Simulation summary

| Compound | Space group | Method | Average nearest-neighbor distance around Al (CN = 15) [Å] |
|---|---|---|---|
| TiWAl3Sn | Fdd2 | GGA-PBEsol | 3.259 |